Computed values

With RPBE, we obtain for Ni at the coincidence interface of Cu(111) with bcc Ta(110) (one solute atom per 0.78 nm², matched at 14:10 surface cells, rotated by 10.2°, Ta strained by 3.1% and -2.7%) (remark: not checked against measurements; an idealized interface, with no sites tried inside the Ta) a segregation energy from a substitutional site in bulk Cu (negative if bound) (most stable site) of -0.27 eV.
With HSE06 on r2SCAN+rVV10 geometries, we obtain for planar-constrained hexagonal h-GaN with 16.7% of the cations replaced by Sc (clamped to the wurtzite phase's (0001) plane at -2% biaxial strain, one quasi-random Ga40Sc8N48 cell) (remark: not checked against measurements) a highest filled level relative to the wurtzite film's (aligned at the anions) of 0.30 eV and a lowest empty level relative to the wurtzite film's (aligned at the anions) of 0.03 eV.
With r2SCAN, we obtain for substitutional Ge on the Ti site in amorphous Ti₄₂C₁₇N₄₁ (mean over sites) (remark: not checked against measurements; a learned potential made the glass; some hops end in hardly any well; sites were chosen for an easy hop of the host's atom) a barrier to hop into a neighbouring Ti vacancy of 1.06 eV.
With rev-vdW-DF2//r2SCAN+rVV10, we obtain for the reaction HfCpCl3 → Hf(C5H5)Cl2* + Cl* (HfCpCl3 = trichloro(cyclopentadienyl)hafnium) at a full inhibitor layer of acetylacetone (enol) (bound by Hacac → C5H7O2* + ½ H2; 2.7 per nm²) on bare W(110) slab (1.48 nm² cell) (remark: not checked against measurements; from a constrained structure, not a true saddle) a transition-state energy (relative to the separated reactants) of 1.23 eV and an activation barrier (from the adsorbed state) of 1.71 eV.
Calculations on the gas-phase reaction ZrCp(NMe2)3 + NH3 → ZrCp(NH2)(NMe2)2 + HNMe2 with PBE0-D3(BJ) yield a magnitude of the transition state's imaginary frequency of 1148 cm-1, a N-H distance in the transition state (breaking bond) of 1.259 Å, a Zr-N distance in the transition state (breaking bond) of 2.364 Å, a N-H distance in the transition state (forming bond) of 1.310 Å and a Zr-N distance in the transition state (forming bond) of 2.369 Å.
With r2SCAN+rVV10, we obtain for the (100) surface of polar orthorhombic (Pmn21) HfO2 (bare, lowest termination found) (remark: not checked against measurements) a surface energy of 2.21 J/m².
Calculations on the reaction Ru(chd)(CO)3* + O* → Ru(chd)(CO)2* + CO2* on Ru(10-11) (chd: 1,3-cyclohexadiene) with harmonic transition-state theory on optB88-vdW//rev-vdW-DF2 (remark: the same calculation in rev-vdW-DF2 missed its lab check on barriers; only an estimate, as no saddle converged) yield a log10 of the forward rate constant in s⁻¹ (200 °C, per site at unit coverages) of -3.7, a log10 of the forward rate constant in s⁻¹ (300 °C, per site at unit coverages) of -0.7, a log10 of the forward rate constant in s⁻¹ (400 °C, per site at unit coverages) of 1.4 and a log10 of the backward rate constant in s⁻¹ (300 °C, per site at unit coverages) of 6.6.
Calculations on Ga on Zn's site next to a vacancy of Zn in wurtzite ZnO (P63mc) (charge 0, spin 1/2, about C1 symmetry, nucleus: O with 4 Zn at 1.96 to 1.99 Å, 3.01 Å from the atom with the most spin, the lower in isotropic coupling's size of 2 such) with PBEsol on HSE06 geometries yield an isotropic ¹⁷O hyperfine coupling a of -1.13 MHz, an axial ¹⁷O hyperfine coupling b (A∥ = a + 2b) of -6.52 MHz, a quadrupole coupling eQVzz/h of ¹⁷O of -0.55 MHz and a net spin on the atom (in its Voronoi cell) of 0.038 electrons.